At the Stillinger-Weber (force field) level, Cd2SSe [P3m1] (+3% equibiaxial strain in (11-20)) shows an energy difference ΔE with respect to the unstrained lattice of 17.09 meV atom⁻¹ and an average in-plane stress (tensile positive) of 3.381 GPa.
According to MACE-MPA-0 (machine-learned potential), Ti2AlCuO6 [R3] (-1.2% equibiaxial strain in (0001)) has an energy difference ΔE with respect to the unstrained lattice of 3.991 meV atom⁻¹ and an average in-plane stress (tensile positive) of -5.342 GPa.
At the DFT-PBEsol level, β-tridymite SiO2 [P63/mmc] (+2.4% biaxial strain in the (0001) plane, other dimensions held) shows an energy difference ΔE with respect to the unstrained lattice of 20.04 meV atom⁻¹ and an average in-plane stress (tensile positive) of 7.766 GPa.
At the CHGNet 0.3.0 (machine-learned potential) level, Zn2MgBe2O5 [Cm] (+3% equibiaxial strain in (001)) shows an energy difference ΔE with respect to the unstrained lattice of 7.207 meV atom⁻¹ and an average in-plane stress (tensile positive) of 3.798 GPa.
According to Stillinger-Weber (force field), ZnHgSe2 [P3m1] (+0.8% equibiaxial strain in (0001)) has an energy difference ΔE with respect to the unstrained lattice of 1.147 meV atom⁻¹ and an average in-plane stress (tensile positive) of 0.894 GPa.
According to DFT-PBEsol, In3P2As [I-4m2] (+1.6% biaxial strain in (100), no Poisson relaxation) has an energy difference ΔE with respect to the unstrained lattice of 6.022 meV atom⁻¹ and an average in-plane stress (tensile positive) of 2.185 GPa.
According to rigid-ion Morse (force field), rutile germanium(IV) oxide (+2% biaxial strain in (100), no Poisson relaxation) has an energy difference ΔE with respect to the unstrained lattice of 15.35 meV atom⁻¹ and an average in-plane stress (tensile positive) of 12.53 GPa.
At the DFT-PBE level, InGaSeTe [Ima2] (+0.75% biaxial strain in the (001) plane) shows an energy difference ΔE with respect to the unstrained lattice of 0.413 meV atom⁻¹ and an average in-plane stress (tensile positive) of 0.345 GPa.
At the PET-OMat-S (machine-learned potential) level, FeB-type hafnium monosilicide (+2.4% equibiaxial strain in (100)) shows an energy difference ΔE with respect to the unstrained lattice of 16.02 meV atom⁻¹ and an average in-plane stress (tensile positive) of 6.150 GPa.
According to EAM (force field), Cu3Ni2 [R-3m] (+1% uniaxial strain parallel to [0001]) has an energy difference ΔE with respect to the unstrained lattice of 0.844 meV atom⁻¹ and a tension-positive uniaxial stress of 2.412 GPa.
At the DFT-PBEsol level, cubic strontium difluoride [Fm-3m] (-0.5% equibiaxial strain in (110)) shows an energy difference ΔE with respect to the unstrained lattice of 0.317 meV atom⁻¹ and an average in-plane stress (tensile positive) of -0.637 GPa.
According to CHGNet 0.3.0 (machine-learned potential), MnLi2O2F [Cc] (+2% biaxial strain in (001), no Poisson relaxation) has an energy difference ΔE with respect to the unstrained lattice of 3.543 meV atom⁻¹ and an average in-plane stress (tensile positive) of 2.918 GPa.
At the SevenNet-0 (machine-learned potential) level, PbSn2C3 [P3m1] (-1% uniaxial strain along [0001]) shows an energy difference ΔE with respect to the unstrained lattice of 1.036 meV atom⁻¹ and a tension-positive uniaxial stress of -1.985 GPa.
According to PET-OMAD-S (machine-learned potential), Hf2Ti2CN3 [Pmm2] (+3% biaxial strain in the (010) plane, other dimensions held) has an energy difference ΔE with respect to the unstrained lattice of 34.58 meV atom⁻¹ and an average in-plane stress (tensile positive) of 16.01 GPa.
At the MACE-MPA-0 (machine-learned potential) level, Zn2PbSn [Pm] (-1% biaxial strain in the (001) plane) (remark: doubtful) shows an energy difference ΔE with respect to the unstrained lattice of 0.592 meV atom⁻¹ and an average in-plane stress (tensile positive) of -0.431 GPa.
According to PET-MAD-S 1.6 (machine-learned potential), WTaN2 [Imm2] (+1% equibiaxial strain in (001)) has an energy difference ΔE with respect to the unstrained lattice of 3.729 meV atom⁻¹ and an average in-plane stress (tensile positive) of 5.639 GPa.
At the MACE-MPA-0 (machine-learned potential) level, MoNb2Si6 [C222] (-2.25% equibiaxial strain in (001)) shows an energy difference ΔE with respect to the unstrained lattice of 18.53 meV atom⁻¹ and an average in-plane stress (tensile positive) of -9.851 GPa.
According to PET-MAD-S 1.6 (machine-learned potential), KNi2Se2 [I4/mmm] (-2% biaxial strain in the (001) plane) has an energy difference ΔE with respect to the unstrained lattice of 1.831 meV atom⁻¹ and an average in-plane stress (tensile positive) of -0.776 GPa.
According to PET-OMat-S (machine-learned potential), Nd2O2Se [P-3m1] (-2% biaxial strain in the (0001) plane) has an energy difference ΔE with respect to the unstrained lattice of 9.650 meV atom⁻¹ and an average in-plane stress (tensile positive) of -4.030 GPa.
According to PET-OMat-S (machine-learned potential), Mn2SeTe [P2/m] (-1.5% uniaxial strain parallel to [001]) has an energy difference ΔE with respect to the unstrained lattice of 1.244 meV atom⁻¹ and a tension-positive uniaxial stress of -1.246 GPa.
According to MACE-MPA-0 (machine-learned potential), Si2GeSn [P3m1] (+1% uniaxial strain parallel to [0001]) has an energy difference ΔE with respect to the unstrained lattice of 0.850 meV atom⁻¹ and a tension-positive uniaxial stress of 1.099 GPa.
At the PET-MAD-S 1.6 (machine-learned potential) level, Au3KS2 [C2/m] (+0.75% uniaxial strain parallel to [001]) shows an energy difference ΔE with respect to the unstrained lattice of 0.116 meV atom⁻¹ and a tension-positive uniaxial stress of 0.038 GPa.
At the PET-OMat-S (machine-learned potential) level, ZnCdTe2 [P-4m2] (+2.4% biaxial strain in (110), no Poisson relaxation) shows an energy difference ΔE with respect to the unstrained lattice of 9.307 meV atom⁻¹ and an average in-plane stress (tensile positive) of 1.794 GPa.
At the MACE-MPA-0 (machine-learned potential) level, In2Sc3N5 [C2/m] (ε = +1% along [001], all other strain components zero) shows an energy difference ΔE with respect to the unstrained lattice of 1.176 meV atom⁻¹ and a tension-positive uniaxial stress of 3.102 GPa.